First-principles data

crystal	system	theory	remark	core-level Co 2p3/2 binding energy (from the Fermi level, calibrated to one measured line) [eV]
clean Si-Co-Si trilayer-terminated CoSi₂(111)	surface Co atom (bonded to 7 Si, and to 2 C of the adsorbate; 0.6 Å below the adsorbate-free surface's top heavy atom) beside intact adsorbed C2H2, θ = 0.91 nm⁻²	r2SCAN ΔSCF on r2SCAN+rVV10 geometries	its lab check passed, but had no case like this; its calibration, in a metal, may not carry over	778.50
adsorbate-free Co(0001)	surface Co atom (bonded to 9 Co, and to Cl of the adsorbate; 0.1 Å above the adsorbate-free surface's top heavy atom; one of 5 alike) beside reacted SiCl4 (split into Cl2Si (on Co) and 2 × Cl (on Co)), θ = 1.19 nm⁻²	r2SCAN ΔSCF on r2SCAN+rVV10 geometries	its lab check passed, but had no case like this; its calibration, in a metal, may not carry over; other products may be lower; about the mean of a spin-split line	778.25